Q: What does r2SCAN give for a Ti substitutional on Cr in WMoCrC₃ [P6̄] (1 in 6)?
A: The D(E) averaged from about 0.4 eV below to about 0.4 eV above E_F is 0.322 states/eV per atom.